[r2SCAN + transition-state theory with a kT/h prefactor] a Si dangling bond (backed by three O) near the interface of SiO2 on Si(001), 3.1 Å into the amorphous SiO2 from interface 1, total charge 0, reaction: Si• + H2 → Si-H + H (remark: one path at one site in one model; an end point may not be fully relaxed; the same calculation in HSE06 missed its lab check): log₁₀ of the forward reaction rate (s⁻¹) including zero-point energy at 125 °C = 8.5, log₁₀ of the forward reaction rate (s⁻¹) including zero-point energy at 400 °C = 10.5
[r2SCAN + transition-state theory with a kT/h prefactor] defect-free O site near the all-amorphous interface of SiO2 on InGaZnO4, 1.5 Å into the amorphous SiO2 from interface 2, total charge +1, reaction: among the atoms of O-H, a step that breaks Ga-O, Zn-O, Zn-O and O-H and forms Ga-O and O-H (remark: one path at one site in one model; a more direct path may be much lower; an end point may not be fully relaxed; more than one step, with one saddle converged; not checked against measurements): log₁₀ of the forward reaction rate (s⁻¹) including zero-point energy at 125 °C = -1.0, log₁₀ of the forward reaction rate (s⁻¹) including zero-point energy at 400 °C = 4.9, log10 k_−1 (k_−1 in s⁻¹, reverse step, ZPE-corrected) at 125 °C = 0.6, log10 k_−1 (k_−1 in s⁻¹, reverse step, ZPE-corrected) at 400 °C = 5.9
[RPBE + transition-state theory with a kT/h prefactor] carbon dangling bond (C on a top-layer Si site, with three C neighbors) near the interface between SiO2 and the polar faces of 4H-SiC (model 4), 0.9 Å into the 4H-SiC from interface 1, the Si face, (0001), of 4H-SiC against SiO2, total charge 0, reaction: C-H + H′2 → C-H′ + HH′ (remark: one path at one site in one model; the same calculation in HSE06 missed its lab check): log₁₀ of the forward reaction rate (s⁻¹) including zero-point energy at 125 °C = -36.7, log₁₀ of the forward reaction rate (s⁻¹) including zero-point energy at 400 °C = -16.2, log10 k_−1 (k_−1 in s⁻¹, reverse step, ZPE-corrected) at 125 °C = -36.7, log10 k_−1 (k_−1 in s⁻¹, reverse step, ZPE-corrected) at 400 °C = -16.2
[HISS + transition-state theory with a kT/h prefactor] Si_3≡Si• defect near the interface of SiO2 on Si-strained Si0.75Ge0.25(001), 0.8 Å into the Si0.75Ge0.25 from interface 2, total charge 0, reaction: Si-H + HF → Si-F + H2 (remark: one path at one site in one model; not checked against measurements): log₁₀ of the forward reaction rate (s⁻¹) including zero-point energy at 125 °C = -6.6, log₁₀ of the forward reaction rate (s⁻¹) including zero-point energy at 400 °C = 1.6, log10 k_−1 (k_−1 in s⁻¹, reverse step, ZPE-corrected) at 125 °C = -11.4, log10 k_−1 (k_−1 in s⁻¹, reverse step, ZPE-corrected) at 400 °C = -1.2